| Crystal | Symmetry | Functional | Result |
|---|---|---|---|
| VRhAl5 | P4/mmm | DFT-r2SCAN | reflectance (450 nm) 45 %; reflectance (550 nm) 48 %; reflectance (633 nm) 50 %; reflectance (650 nm) 50 % |
| TlNiP3O9 | R3 | r2SCAN+U | formation energy -2.18 eV per atom |
| CsV3Br12 | R3c | r2SCAN+U+rVV10 | field gradient Vzz (Cs) 4.51 ×10²¹ V/m²; field gradient's asymmetry (Cs) 0.00; quadrupole coupling size (Cs) 0.374 MHz; highest NQR line (Cs) 0.080 MHz; field gradient Vzz (V) -4.67 ×10²¹ V/m²; field gradient's asymmetry (V) 0.14 |
| Sb2TeSe2 | R-3m | GW (G0W0@r2SCAN) | calculated band gap 0.70 eV |
| CaFe2O(BO3)2 | R32 | r2SCAN+U | bulk modulus 87 GPa |
| Sr3Au2Zn3 | Cmcm | DFT-r2SCAN | absorption of a small sphere in water (400 to 700 nm) 37 μm²/μm³; absorption of a small sphere in water (700 to 1350 nm) 4.7 μm²/μm³ |
| CsTiSe2S | P-1 | r2SCAN+rVV10 | electrons per atom (filled shells, S 3p) 4.7; band centre from the valence band top (filled shells, S 3p) -2.41 eV |
| BaIr2As2 | C2/c | DFT-r2SCAN | electrons per atom (filled shells, As 4p) 3.7; band centre from the Fermi level (filled shells, As 4p) -4.60 eV |
| KAmNb4O12 | Amm2 | DFT-r2SCAN | net magnetic moment 0.33 μB per atom |
| AsP | P-3m1 | r2SCAN+rVV10 | mean Bader charge (As) 0.16 e; mean Bader charge (P) -0.16 e |
| Ti4WGa3 | I4/mmm | DFT-r2SCAN | absorption of a small sphere in water (400 to 700 nm) 9.7 μm²/μm³; absorption of a small sphere in water (700 to 1350 nm) 3.3 μm²/μm³ |
| Ru3B | Cmcm | DFT-r2SCAN | colour CIELAB (L*) 85; colour CIELAB (a*) 2; colour CIELAB (b*) 1; colour CIELAB (C*) 2 |